First-principles data

Compound; System; Method; Remark; net unpaired electron count at an internuclear distance of 1.1 Å; net unpaired electron count at an internuclear distance of 1.2 Å; net unpaired electron count at an internuclear distance of 1.3 Å; net unpaired electron count at an internuclear distance of 1.6 Å
isolated neutral Cr–Tl atom pair; lowest electronic state found, spin-unrestricted; scalar-relativistic LDA; unlike r2SCAN's; 1; 3; 3; 3